{"compound": "Ti3ZnCN", "space_group": "P-3m1", "method": "DFT-r2SCAN", "electrons per atom (filled shells, Ti 3d)": 2.8, "band centre from the Fermi level (filled shells, Ti 3d) [eV]": -2.68, "electrons per atom (filled shells, Zn 3d)": 9.9, "band centre from the Fermi level (filled shells, Zn 3d) [eV]": -6.88, "electrons per atom (filled shells, C 2p)": 3.4, "band centre from the Fermi level (filled shells, C 2p) [eV]": -3.31}
{"compound": "C4H20N18O2", "space_group": "P-1", "method": "r²SCAN+rVV10", "electrons per atom (filled shells, C 2p)": 2.1, "band centre from the valence band top (filled shells, C 2p) [eV]": -6.08, "electrons per atom (filled shells, H 1s)": 0.5, "band centre from the valence band top (filled shells, H 1s) [eV]": -7.01, "electrons per atom (filled shells, O 2p)": 5.0, "band centre from the valence band top (filled shells, O 2p) [eV]": -3.26}
{"compound": "orthorhombic RbMgRhF6", "space_group": "#74", "method": "DFT-r2SCAN", "electrons per atom (filled shells, Rb 4p)": 6.0, "band centre from the valence band top (filled shells, Rb 4p) [eV]": -9.52, "electrons per atom (filled shells, Rh 4d)": 7.0, "band centre from the valence band top (filled shells, Rh 4d) [eV]": -1.95, "electrons per atom (filled shells, F 2p)": 5.7, "band centre from the valence band top (filled shells, F 2p) [eV]": -4.14}
{"compound": "BaLa2VN4", "space_group": "Cmcm", "method": "DFT-r2SCAN", "electrons per atom (filled shells, Ba 5p)": 5.9, "band centre from the Fermi level (filled shells, Ba 5p) [eV]": -14.25, "electrons per atom (filled shells, La 5d)": 1.5, "band centre from the Fermi level (filled shells, La 5d) [eV]": -3.23, "electrons per atom (filled shells, La 4f)": 0.2, "band centre from the Fermi level (filled shells, La 4f) [eV]": -2.83}
{"compound": "triclinic C18H13F3INO2", "space_group": "#2", "method": "r²SCAN+rVV10", "electrons per atom (filled shells, N 2p)": 3.4, "band centre from the valence band top (filled shells, N 2p) [eV]": -3.84, "electrons per atom (filled shells, I 5p)": 4.9, "band centre from the valence band top (filled shells, I 5p) [eV]": -1.68, "electrons per atom (filled shells, F 2p)": 5.1, "band centre from the valence band top (filled shells, F 2p) [eV]": -6.47}
{"compound": "monoclinic MnSn2O2Br2", "space_group": "#12", "method": "r²SCAN+U+rVV10", "electrons per atom (filled shells, Mn 3d)": 5.2, "band centre from the valence band top (filled shells, Mn 3d) [eV]": -3.23, "electrons per atom (filled shells, Sn 5s)": 1.7, "band centre from the valence band top (filled shells, Sn 5s) [eV]": -4.44, "electrons per atom (filled shells, Sn 5p)": 1.2, "band centre from the valence band top (filled shells, Sn 5p) [eV]": -3.15}
{"compound": "orthorhombic BiIn2S4", "space_group": "#74", "method": "r²SCAN+rVV10", "electrons per atom (filled shells, Bi 6s)": 2.0, "band centre from the Fermi level (filled shells, Bi 6s) [eV]": -11.42, "electrons per atom (filled shells, Bi 6p)": 2.1, "electrons per atom (filled shells, In 5s)": 1.1, "band centre from the Fermi level (filled shells, In 5s) [eV]": -6.56, "electrons per atom (filled shells, In 5p)": 1.5}
{"compound": "orthorhombic Ca2ZnSi3", "space_group": "#69", "method": "DFT-r2SCAN", "electrons per atom (filled shells, Zn 3d)": 9.9, "band centre from the Fermi level (filled shells, Zn 3d) [eV]": -8.28, "electrons per atom (filled shells, Si 3p)": 3.6, "band centre from the Fermi level (filled shells, Si 3p) [eV]": -3.61}